| crystal | symmetry | functional | net magnetization [μB/atom] |
|---|---|---|---|
| KCoH₃ | Pm-3m, No. 221 | DFT-r2SCAN | 0.20 |
| Rb₄PdZnSb₂ | C2/m, No. 12 | DFT-r2SCAN | 0.00 |